First-principles data

r2SCAN+rVV10 run on CrWF6 (R-3) finished: formation energy from the elements = -2.69 eV per atom
r2SCAN+rVV10 run on LuBi3O4Se2 (Cm) finished: formation energy from the elements = -1.67 eV per atom
DFT-r2SCAN run on MnCo2C (Cmcm) finished: formation energy from the elements = 0.22 eV per atom
DFT-PBE run on Sc2As (P4/nmm) finished: formation energy from the elements = -0.98 eV per atom
DFT-r2SCAN run on FeNiAs2 (Pmc2_1), nonmagnetic calculation finished: formation energy from the elements = -0.11 eV per atom
DFT-r2SCAN run on CaMg2SbAs (P3m1) finished: formation energy from the elements = -0.99 eV per atom
DFT-r2SCAN run on Lu4Ni3O9 (C2/m) finished: formation energy from the elements = -2.73 eV per atom
DFT-PBE run on GaNb4Se8 (F-43m) finished: formation energy from the elements = -0.82 eV per atom